With PBEsol, we obtain for Zr on Ag's site at the 1/2⟨110⟩ edge dislocation in Ag (Fm-3m) (Burgers vector 1/2⟨110⟩, line along ⟨112⟩, glide plane (111), one defect per 9.9 Å of line) a bulk value of the shortest Zr bond length of 2.89 Å and a Löwdin partial charge of Zr in bulk material of -0.21 e.